Calculated properties

P21/c monoclinic phase of Hf0.5Zr0.5O2 with Er dopants at 18.8% of cation sites and charge-neutralizing O vacancies at 4.69% of sites, fully relaxed, single Hf13Zr13Er6O61 SQS
functional: PBEsol
remark: not checked against measurements; the polar phase is strongly distorted; a more distorted form of the stress-free polar phase is lower
energy relative to the polar o-phase (Pca2_1): -25.8 meV per formula unit

monoclinic HfO2 in P21/c, La on Hf's site, charge -1, no free-carrier scattering, 1e20 defects/cm³, axes a < b < c
functional: r2SCAN + T-matrix and Boltzmann transport
remark: this method missed its lab check on dopants that give free carriers; the defect's scattering is probably a little low; the host's anharmonic force constants fit less well than usual
κL along a at 300 K: 11.0 W/m-K
lattice contribution to the thermal conductivity along [010] at 300 K: 12.2 W/m-K
κph (⊥ ab, T = 300 K): 9.31 W/m-K

bare Ru(0001) slab, inhibitor layer of butanoic acid (bound by nPrCOOH → C4H7O2* + ½ H2), cell footprint 1.57 nm²
functional: RPBE//r2SCAN+rVV10
remark: r2SCAN+rVV10 missed its lab check on layers' densities and losses
differential reaction energy per molecule between coverages of 0 and 0.6 nm⁻²: -0.41 eV
differential reaction energy per molecule between coverages of 0.6 and 1.3 nm⁻²: -0.27 eV
differential reaction energy per molecule between coverages of 1.3 and 1.9 nm⁻²: -0.35 eV
differential reaction energy per molecule between coverages of 1.9 and 2.5 nm⁻²: -0.32 eV
differential reaction energy per molecule between coverages of 2.5 and 3.8 nm⁻²: 0.17 eV
differential reaction energy per molecule between coverages of 3.8 and 4.4 nm⁻²: -0.98 eV

monolayer SnS2 on monolayer ZrS2 (parallel, AbC AbC stacking), stacking listed bottom to top, anions in uppercase, layers strained to a common in-plane lattice constant
functional: rev-vdW-DF2
remark: not checked against measurements
valence-band maximum (VBM) vs. vacuum above the slab: -6.662 eV
EC − E_vac,top: -5.613 eV

the gas-phase dissociation Cu(OH) → Cu + OH
functional: ωB97M-V//ωB97X-D3(BJ)
remark: not checked against measurements
dissociation energy at 0 K: 3.15 eV

RuAl6 in Cmcm
functional: rev-vdW-DF2
remark: has imaginary modes
V/N: 15.8 A^3/atom

Si-Si bond cleavage in Si(OH)3-SiH3 (a cluster model of silicon) by F⁻ in aqueous solution, associative pathway, 2 additional explicit waters, etchant concentration 1 mol/L
functional: DLPNO-CCSD(T)/CBS//B3LYP-D4 plus ωB97M-V/SMD solvation
remark: this method missed its lab check
relative Gibbs energy of the pre-reactive complex (25 °C, separated reactants as zero): 1.2 kJ mol⁻¹
activation free energy from the separated reactants to the first transition state (Si–F bond formation) at 25 °C: 30.2 kJ mol⁻¹
ΔG(INT1, adduct) at 25 °C relative to separated reactants: 11.6 kJ mol⁻¹
free energy of the Si–Si cleavage transition state TS2 at 25 °C relative to the reactants at infinite separation: 40.7 kJ mol⁻¹
ΔG of the second intermediate vs. separated reactants (bond broken, new group bound to the center, 25 °C): 7.5 kJ mol⁻¹
G_rel of the 3rd TS (H transfer, T = 25 °C, zero at separated reactants): 12.4 kJ mol⁻¹

alpha-Al2O3 in R-3c, Rh on Al's site
functional: r²SCAN
nearest-neighbour Rh–O distance, charge state 0: 2.01 Å
off-center displacement of Rh (charge state 0): 0.07 Å
nearest-neighbour Rh–O distance, charge state -1: 2.04 Å
off-center displacement of Rh (charge state -1): 0.02 Å
nearest-neighbour Rh–O distance, charge state -2: 2.13 Å
off-center displacement of Rh (charge state -2): 0.09 Å

regular Si-O bonding site near the all-amorphous interface of ZrO2 on SiO2, 1.4 Å into the amorphous SiO2 from interface 1, total charge 0, reaction: Si-O + H2 → Si-H + H-O
functional: HSE06
remark: one path at one site in one model; the products have a lower arrangement; not checked against measurements
ΔEFS vs. neutral site + H2(g): 2.98 eV

quartz (SiO2) in P3_221, Ge-on-Si substitution complexed with H in an interstitial position, charge -1, atom: O with 1 Si at 1.59 Å and 1 Ge at 1.89 Å, 1.7 Å from the defect
functional: r²SCAN
ground-state Bader charge of O: -1.49 e
change in O Bader charge relative to the perfect crystal: 0.14 e

gas-phase dissociative electron attachment e⁻ + AsH2(NHMe) → AsH(NHMe)⁻ + H
functional: r2SCAN-D4//ωB97X-D3(BJ)
remark: not checked against measurements
thermochemical threshold at 0 K: 2.02 eV

the gas-phase dissociative ionization e⁻ + SnF2I → SnF2⁺ + I + 2 e⁻
functional: r2SCAN-D4//ωB97X-D3(BJ)
remark: not checked against measurements
thermochemical threshold at 0 K: 11.63 eV